Simulation summary

With r2SCAN+U, we obtain for Co2As2O5 [P-1] a nearest neighbours (As–O) of 1.76 Å and a nearest neighbours (Co–O) of 1.97 Å.

Calculations on Ni3RhIr2 [Fddd] with DFT-r2SCAN yield a nearest neighbours (Ni–Ir) of 2.54 Å and a nearest neighbours (Ni–Rh) of 2.57 Å.

With DFT-r2SCAN, we obtain for Sc5Ge2As [I4/mcm] a nearest neighbours (Sc–Ge) of 2.72 Å and a nearest neighbours (Sc–As) of 2.98 Å.

Calculations on SnYO2N [P6_3cm] with DFT-r2SCAN yield a nearest neighbours (Sn–O) of 2.08 Å, a nearest neighbours (Sn–N) of 2.09 Å and a nearest neighbours (Y–O) of 2.27 Å.

Calculations on SnSc2Tl2S6 [C2/m] with r2SCAN+rVV10 yield a nearest neighbours (Sn–S) of 2.56 Å, a nearest neighbours (Sc–S) of 2.59 Å and a nearest neighbours (Tl–S) of 3.17 Å.

Calculations on C32H28N2S4 [P-1] with r2SCAN+rVV10 yield a nearest neighbours (C–H) of 1.08 Å, a nearest neighbours (C–N) of 1.33 Å, a nearest neighbours (C–C) of 1.39 Å and a nearest neighbours (C–S) of 1.76 Å.

Calculations on Mg8Sn2Bi [C2/m] with DFT-r2SCAN yield a nearest neighbours (Mg–Sn) of 2.93 Å and a nearest neighbours (Mg–Bi) of 3.13 Å.

With DFT-r2SCAN, we obtain for OsHo3 [Pnma] a nearest neighbours (Ho–Os) of 2.71 Å.

With DFT-r2SCAN, we obtain for IrNbZr2 [P4/mmm] a nearest neighbours (Zr–Ir) of 2.89 Å and a nearest neighbours (Zr–Nb) of 2.89 Å.

With r2SCAN+U+rVV10, we obtain for MnTlKCl4 [P2_1/m] a nearest neighbours (Mn–Cl) of 2.34 Å, a nearest neighbours (K–Cl) of 3.12 Å and a nearest neighbours (Tl–Cl) of 3.17 Å.

With DFT-r2SCAN, we obtain for Rh14CrMg [P4/mmm] a nearest neighbours (Rh–Rh) of 2.66 Å, a nearest neighbours (Cr–Rh) of 2.69 Å and a nearest neighbours (Mg–Rh) of 2.69 Å.

With DFT-r2SCAN, we obtain for Na3Mg(CO3)(PO4) [P21/m] a nearest neighbours (C–O) of 1.28 Å, a nearest neighbours (P–O) of 1.53 Å, a nearest neighbours (Mg–O) of 2.01 Å and a nearest neighbours (Na–O) of 2.30 Å.

Calculations on Cu2InSi [P21/m] with DFT-r2SCAN yield a nearest neighbours (Cu–Si) of 2.40 Å and a nearest neighbours (Cu–In) of 2.73 Å.

Calculations on In5La6Sr [Immm] with DFT-r2SCAN yield a nearest neighbours (La–La) of 3.17 Å, a nearest neighbours (La–In) of 3.31 Å and a nearest neighbours (Sr–La) of 3.64 Å.

Calculations on LaRuAsO [P4/nmm] with DFT-r2SCAN yield a nearest neighbours (La–O) of 2.38 Å and a nearest neighbours (Ru–As) of 2.42 Å.

Calculations on NpFeCdO6 [P4_2nm] with r2SCAN+U yield a nearest neighbours (Fe–O) of 2.02 Å, a nearest neighbours (Np–O) of 2.02 Å and a nearest neighbours (Cd–O) of 2.21 Å.

With r2SCAN+U, we obtain for UGaCsI6 [P-31c] a nearest neighbours (U–I) of 3.03 Å, a nearest neighbours (Ga–I) of 3.24 Å and a nearest neighbours (Cs–I) of 3.87 Å.

With r2SCAN+rVV10, we obtain for Cu2Au2Se7 [P-1] a nearest neighbours (Cu–Se) of 2.34 Å and a nearest neighbours (Au–Se) of 2.48 Å.

With DFT-r2SCAN, we obtain for CrRu4Al3 [I4/mmm] a nearest neighbours (Cr–Ru) of 2.55 Å and a nearest neighbours (Ru–Al) of 2.55 Å.

Calculations on TbPdAl [P-62m] with DFT-r2SCAN yield a nearest neighbours (Pd–Al) of 2.64 Å and a nearest neighbours (Tb–Pd) of 2.95 Å.

Calculations on WFeLa3O6S3 [P6_3/m] with DFT-r2SCAN yield a nearest neighbours (W–O) of 1.93 Å, a nearest neighbours (Fe–S) of 2.42 Å and a nearest neighbours (La–O) of 2.44 Å.

With r2SCAN+rVV10, we obtain for Bi3AmCe2 [P-3m1] a nearest neighbours (Am–Bi) of 3.25 Å and a nearest neighbours (Ce–Bi) of 3.26 Å.

With DFT-r2SCAN, we obtain for GaPtLaSi [Cmcm] a nearest neighbours (Pt–Si) of 2.45 Å, a nearest neighbours (Ga–Ga) of 2.54 Å and a nearest neighbours (La–Si) of 3.23 Å.

With r2SCAN+rVV10, we obtain for In2LaLiCl6 [C2/m] a nearest neighbours (Li–Cl) of 2.52 Å, a nearest neighbours (La–Cl) of 2.75 Å and a nearest neighbours (In–Cl) of 3.10 Å.

Calculations on Rb3SeF7 [P4/mbm] with DFT-r2SCAN yield a nearest neighbours (Se–F) of 1.94 Å and a nearest neighbours (Rb–F) of 2.77 Å.

With r2SCAN+rVV10, we obtain for K2UO2Br4 [C2/m] a nearest neighbours (U–O) of 1.77 Å, a nearest neighbours (U–Br) of 2.83 Å and a nearest neighbours (K–Br) of 3.35 Å.

Calculations on Tl4H4Te2O10·10H2O [P-1] with r2SCAN+rVV10 yield a nearest neighbours (H–O) of 0.98 Å, a nearest neighbours (Te–O) of 1.85 Å and a nearest neighbours (Tl–O) of 2.68 Å.

With DFT-r2SCAN, we obtain for AlTa5Ge2 [I4/mcm] a nearest neighbours (Ge–Ge) of 2.54 Å, a nearest neighbours (Ta–Ge) of 2.60 Å and a nearest neighbours (Ta–Al) of 2.76 Å.

With DFT-r2SCAN, we obtain for Au6YSi2 [P4/mmm] a nearest neighbours (Si–Si) of 2.30 Å, a nearest neighbours (Au–Si) of 2.47 Å, a nearest neighbours (Au–Au) of 2.95 Å and a nearest neighbours (Y–Au) of 3.20 Å.

With DFT-r2SCAN, we obtain for GaPd2Mg3 [P4/mmm] a nearest neighbours (Mg–Pd) of 2.71 Å and a nearest neighbours (Mg–Ga) of 2.88 Å.

Calculations on C6H9Cl3O [P2_1/c] with r2SCAN+rVV10 yield a nearest neighbours (C–H) of 1.09 Å, a nearest neighbours (C–O) of 1.22 Å and a nearest neighbours (C–Cl) of 1.77 Å.

Calculations on TaSb3S8 [R-3m] with r2SCAN+rVV10 yield a nearest neighbours (Ta–S) of 2.46 Å and a nearest neighbours (Sb–S) of 2.63 Å.